DFT results

Ge$_3$N$_4$ (P31c), neutral native N interstitial, 28-atom supercell, Ge-rich conditions / PET-OMat-S (machine-learned potential) / E$_f$: 4.3 eV
BAlSb$_2$ (R3m), neutral Cu at an interstitial site, relative to the pure elements, supercell of 28 atoms / DFT-r2SCAN / E$_f$: 1.6 eV
B2 IrGa, neutral C at an interstitial site, 32-atom supercell, Ir-rich conditions / DFT-PBEsol (remark: doubtful) / E$_f$: 4.5 eV
Ga2AlN3 (Cmc21), neutral Al-on-Ga antisite (site 2 of 2), 24-atom cell, from the pure elements / MS2 (remark: doubtful: it includes the strain energy of another functional's geometry) / E$_f$: -1.9 eV
HfGeSi$_4$N$_8$ (I$\bar{4}$), neutral O at an interstitial site, relative to the pure elements, supercell of 28 atoms / SevenNet-0+D3(BJ) (machine-learned potential) / E$_f$: 0.6 eV
LuF$_3$ (P$\bar{3}$c1), neutral Lu vacancy, 24-atom supercell, F-rich conditions / DFT-PBE / E$_f$: 2.4 eV
TiHf$_3$NbC$_5$ (Cm), neutral C vacancy (site 4 of 5), relative to the pure elements, supercell of 30 atoms / DFT-PBEsol / E$_f$: 1.2 eV
NiCo$_2$S$_4$ (I4$_1$/amd), neutral Co on the Ni site, relative to the pure elements, supercell of 28 atoms / DFT-PBEsol (remark: doubtful: it includes the strain energy of another functional's geometry) / E$_f$: 0.2 eV
alpha-B (R-3m), neutral B vacancy (7-fold site), 48-atom cell, from the pure elements / rev-vdW-DF2 (remark: doubtful: it includes the strain energy of another functional's geometry) / E$_f$: 3.1 eV
LiGaTe2 (R3m), neutral Te vacancy (next to 3 Ga and 1 Li), 28-atom cell, from the pure elements / DFT-PBEsol / E$_f$: 2.9 eV
B$_2$Al$_3$P$_4$As (R3m), neutral B on the Al site (site 3 of 3), relative to the pure elements, supercell of 40 atoms / DFT-r2SCAN / E$_f$: 0.9 eV
ZnGe2SiTe2 (R3m), neutral Te-on-Zn antisite, 24-atom cell, from the pure elements / DFT (LDA) (remark: doubtful: it includes the strain energy of another functional's geometry) / E$_f$: 1.0 eV
Ga$_2$AlAs$_3$ (P3m1), neutral Al on the Ga site (site 2 of 2), relative to the pure elements, supercell of 24 atoms / DFT-PBE / E$_f$: -0.3 eV
Si$_3$CO$_8$ (C2), neutral O vacancy (site 1 of 4), relative to the pure elements, supercell of 24 atoms / DFT-PBEsol / E$_f$: 5.0 eV
MgY$_2$ (R32), neutral Mg on the Y site (next to 6 Mg and 6 Y), 24-atom supercell, Y-rich conditions / DFT-PBEsol / E$_f$: 0.1 eV
InAlPSb (Pmm2), neutral Al on the In site, relative to the pure elements, supercell of 32 atoms / DFT (LDA) (remark: doubtful: it includes the strain energy of another functional's geometry) / E$_f$: -0.3 eV
BiSb$_3$Te$_4$Se$_2$, neutral Sb vacancy (next to 3 Se and 3 Te) in a sheet, relative to the pure elements, supercell of 20 atoms / PET-OMat-S+D3(BJ) (machine-learned potential) / E$_f$: 2.1 eV
La$_3$CuGeSe$_7$ (P6$_3$), neutral native Cu interstitial, relative to the pure elements, supercell of 24 atoms / DFT-PBE / E$_f$: 1.4 eV
GaAl2 (C2/c), neutral Al vacancy (site 2 of 2), 36-atom cell, Ga-rich / PET-OMAD-S (machine-learned potential) / E$_f$: 0.4 eV
Cs$_5$RbCl$_6$ (P$\bar{3}$m1), neutral H at an interstitial site, relative to the pure elements, supercell of 36 atoms / DFT (LDA) (remark: doubtful: it includes the strain energy of another functional's geometry) / E$_f$: 2.1 eV
ordered Si$_{2.5}$Ge$_{0.5}$C$_2$ (Cm), neutral H at an interstitial site, relative to the pure elements, supercell of 30 atoms / DFT-r2SCAN / E$_f$: 0.6 eV
ordered MoSe$_{1.25}$S$_{0.75}$ (P1), neutral Se on the S site (site 1 of 3), relative to the pure elements, supercell of 24 atoms / r2SCAN+D3(BJ) / E$_f$: 0.5 eV
Mg$_3$Cu$_2$As$_2$Te (P4/mmm), neutral native Cu interstitial, relative to the pure elements, supercell of 32 atoms / DFT-PBEsol / E$_f$: 0.4 eV
InGa$_2$AlP$_4$ (Amm2), neutral In on the Al site, relative to the pure elements, supercell of 32 atoms / DFT-r2SCAN / E$_f$: 0.8 eV
Zn$_2$SnGeO$_6$ (R3), neutral Sn on the Zn site (site 2 of 2), relative to the pure elements, supercell of 40 atoms / DFT (LDA) (remark: doubtful: it includes the strain energy of another functional's geometry) / E$_f$: 1.7 eV
Cu (Fm-3m), neutral H interstitial, 27-atom cell, from the pure elements / PBE+D3 (remark: doubtful: it includes the strain energy of another functional's geometry) / E$_f$: 0.3 eV
Si$_6$GeC$_5$ (P31m), neutral C on the Si site (site 1 of 3), relative to the pure elements, supercell of 36 atoms / MS2 (remark: doubtful: it includes the strain energy of another functional's geometry) / E$_f$: 4.2 eV
CoBi (P6$_3$/mmc), neutral Co vacancy, 32-atom supercell, Co-rich conditions / DFT-PBEsol / E$_f$: -0.3 eV
Na$_2$HgSn (F$\bar{4}$3m), neutral Sn vacancy, relative to the pure elements, supercell of 32 atoms / revPBE+D3(BJ) (remark: doubtful: it includes the strain energy of another functional's geometry) / E$_f$: 1.0 eV
Na$_2$CO$_3$ (P$\bar{1}$), neutral O vacancy (site 1 of 2), relative to the pure elements, supercell of 36 atoms / MACE-MPA-0+D3(BJ) (machine-learned potential) / E$_f$: 5.0 eV
Pb$_2$SnS$_2$Te (P3m1), neutral native S interstitial, relative to the pure elements, supercell of 24 atoms / DFT-PBEsol (remark: doubtful: it includes the strain energy of another functional's geometry) / E$_f$: 0.8 eV
B2 AuZn (Pm$\bar{3}$m), neutral B at an interstitial site, 32-atom supercell, Au-rich conditions / MACE-MPA-0 (machine-learned potential) / E$_f$: 2.7 eV